First-principles data

Q: What does r2SCAN give for a (100)-oriented tetragonal Sr2AlBiO6 surface (space group I4/m) (5.6 Å thick film)?
A: The E_surf is 1.06 J m⁻².

Q: What does r2SCAN+SOC give for a (11-20)-oriented hexagonal CaLaPd4Ge2 surface (space group P-6m2) (10.9 Å thick film) (remark: doubtful: it includes the strain energy of another functional's geometry)?
A: The E_surf is 1.12 J m⁻².

Q: What does GAM give for the (010) surface of Zn5S2SeTe2 (space group Cm) (4.0 Å film) (remark: doubtful: it includes the strain energy of another functional's geometry)?
A: The E_surf is 0.13 J m⁻².

Q: What does BEEF-vdW give for a (110)-oriented tetragonal Sc3CoZn2 surface (space group P4/mmm) (9.0 Å thick film) (remark: doubtful: it includes the strain energy of another functional's geometry)?
A: The E_surf is 1.38 J m⁻².